When Mg on Si's site next to interstitial K in α-quartz SiO2 (P3221) (charge 0, spin 1/2, about C1 symmetry, nucleus: Mg with 4 O at 1.82 to 2.03 Å, part of the defect, 1.88 Å from the atom with the most spin) is calculated with DD-PBE0 on HSE06 geometries (remark: HSE06, which gave the structure, may spread the hole too far), the ²⁵Mg NQCC is 20.7 MHz and the N↑ − N↓ in the atom's Voronoi cell is -0.009 electrons.
When a H–Mg defect pair (H(i)–Mg(Ti)) in anatase TiO2 (charge 0, spin 1/2, about Cs symmetry, nucleus: Mg with 6 O at 2.04 to 2.18 Å, part of the defect, 2.18 Å from the atom with the most spin) is calculated with DFT-HSE06 (remark: this charge is never the stable one), the ²⁵Mg NQCC is 4.97 MHz, the quadrupolar asymmetry parameter ηQ is 0.03, the N↑ − N↓ in the atom's Voronoi cell is -0.002 electrons, the s-projected spin magnetization within the atom's PAW sphere is -0.001 electrons and the local p-channel spin population (PAW-sphere projection) is -0.001 electrons.
When Ag on the Mg site (Ag(Mg)) in rock salt MgO (charge +2, spin 1/2, about D4h symmetry, nucleus: Mg with 6 O at 2.04 to 2.11 Å, 4.28 Å from the atom with the most spin, mean of 2 alike) is calculated with DD-PBE0 on HSE06 geometries, the ²⁵Mg NQCC is 0.57 MHz and the N↑ − N↓ in the atom's Voronoi cell is 0.008 electrons.